Simulation summary

Compound & Symmetry & Theory & Result \\
\hline
BaCaZnTe$_3$ & Cmcm & HSE06 & calculated direct band gap 2.26 eV; calculated energy gap including spin-orbit interaction 1.73 eV; calculated lowest direct bandgap including spin-orbit interaction 2.09 eV \\
Rh2Zn5 & Pbam & r²SCAN & resistivity × MFP, worst axis 32.5 ×10⁻¹⁶ Ω m² \\